formula	system	functional	remark	result
w-GaN with mutually compensating cation and nitrogen vacancies (2.08% and 2.08% of the respective sublattices)	stress-free, Ga47N47 cell	r2SCAN+rVV10	not checked against measurements	thickness coupling coefficient kt² 1.6 %
gaseous In(NHMe)	name: (methylamido)indium	ωB97M-V//ωB97X-D3(BJ)	-	N 2p component of the MO emptied upon vertical ionization 79 %; H 1s component of the MO emptied upon vertical ionization 10 %; In 5p component of the MO emptied upon vertical ionization 7 %; RMS radius of the vertically ionized orbital 1.4 angstrom